DFT results

| formula | space group | system | functional | separation of the neighboring carbon atoms pulled apart most when sheared to 0% strain [Å] | separation of the neighboring carbon atoms pulled apart most when sheared to 1.4% strain [Å] | separation of the neighboring carbon atoms pulled apart most when sheared to 3.5% strain [Å] | separation of the neighboring carbon atoms pulled apart most when sheared to 7% strain [Å] | separation of the neighboring carbon atoms pulled apart most when sheared to 10.5% strain [Å] | separation of the neighboring carbon atoms pulled apart most when sheared to 14% strain [Å] |
|---|---|---|---|---|---|---|---|---|---|
| C | Fd-3m | in shear on (110) along [001], other stresses relaxed | r2SCAN | 1.541 | 1.551 | 1.567 | 1.597 | 1.634 | 1.678 |